Calculated properties

Compound & Case & Functional & Remark & Result \\
\hline
reaction Ni(CH3CH(CH3)NCHCHNC(CH3)CH3)(iPr-dad)* → Ni(iPr-dad)* + CH3CH(CH3)NCHCHNC(CH3)CH3* on Ni/Si-terminated NiSi(111) & iPr-dad: 1,4-diisopropyl-1,4-diazabutadiene & harmonic transition-state theory on RPBE//rev-vdW-DF2 & the surface itself rearranges; close to its periodic image, so may depend on the cell's size; the barrier may be far too high, as the path may not begin at the reactant's lowest pose; no saddle was found on the path & log10 of the backward rate constant in site⁻¹ s⁻¹ at 300 °C and unit coverages -13.2 \\
reaction Mo((CH3)3CN)2(N(CH3)2)2* → Mo((CH3)3CN)(N(CH3)2)2* + (CH3)3CN* on Mo(110) precovered with 9.1 O per nm² & surface cell area 1.75 nm² & harmonic transition-state theory on rev-vdW-DF2 & this method missed its lab check on clean surfaces' barriers & log10 of the backward rate constant in site⁻¹ s⁻¹ at 300 °C and unit coverages -13.2; log10(reaction probability per collision from the gas) at 300 °C, site blocking by the layer ignored 0.0 \\